First-principles data

1. interstitial hydrogen impurity just beneath the (10-10) face of ruthenium, the most weakly bound atom of an adsorbed layer of 14.4 H atoms/nm² (10 per cell), with the others left on the surface, most stable site up to 2.15 Å deep: RPBE on rescaled rev-vdW-DF2 geometries (remark: the same calculation in rev-vdW-DF2 missed its lab check on pure metals) ΔE relative to on-surface H 0.76 eV